First-principles data

a-InGaZnO₄ (low density, 5.24 g/cc), Ga atom (neighbours O at 1.86, 1.88 and 1.88 Å; H at 1.57 Å; nearest metal Zn at 2.96 Å; 1.57 Å from the defect) at an O vacancy holding one H (charge 0; as H on metal; the missing O was bonded to 2 Ga and 2 Zn; nearest metals Ga at 1.7 Å, Zn at 2.5 Å, Ga at 2.9 Å, In at 3.3 Å and Zn at 3.5 Å) by r2SCAN (remark: a learned potential made the glass; this form is never the stable one in HSE06) → s-channel spin population in the atom's projector augmented-wave sphere 0.003 electrons, p-orbital spin population in the atom's PAW sphere 0.005 electrons, d-projected spin population within the atomic PAW sphere 0.001 electrons